HfZrSi2O8 (P-42m), with the lattice vectors of HfZrTi2O8 / HSE06 / calculated bandgap energy: 2.6 eV
Ti2N2BrI (Pmm2) / HSE06+D3(BJ) / calculated bandgap energy: 0.7 eV
titanium cobalt silicide TiCo2Si6 (P-3m1), -3% equibiaxial strain in (11-20), other strain components zero / BLYP / calculated bandgap energy: 0.0 eV
zirconium nickel germanide ZrNiGe2 (P4/nmm) / LDA / atomic volume: 16 A^3/atom
SiSn (Cm), -1% biaxial strain in the (001) plane / r²SCAN / a: 11.58 Å / unit cell dimension b: 4.194 Å / c: 14.33 Å / calculated density: 4.203 g/cm^3 / mean NN distance: 2.490 Å / minimum first-shell distance around Sn: 2.510 Å
Rh2CoAl3 intermetallic (P4/mmm) / GGA-PBEsol / bulk elastic modulus: 205 GPa
xenon (Fm-3m), at 4.5 GPa / optB86b-vdW / hole effective mass (harmonic mean over directions): 0.756 m_0
PtC2O4 (P21/c) / WC (remark: doubtful: it includes the strain energy of another functional's geometry) / E_f: -0.8 eV per atom
tin germanide SnGe (Amm2), -0.5% strain applied along the [100] axis / r²SCAN / atomic volume: 23 A^3/atom
Cu3Au-type HfIr3 / HISS / mean density of states in a window of roughly ±0.2 eV centred on E_F: 0.411 states/eV per atom / average Fermi velocity: 6.656 10⁵ m/s
TiPtS3Se (Pm) / RPA@r2SCAN / E_f: -0.9 eV per atom
Mg3CdHgSeTe4 (Cm) / MACE-MPA-0 (machine-learned potential) / atomic volume: 34 A^3/atom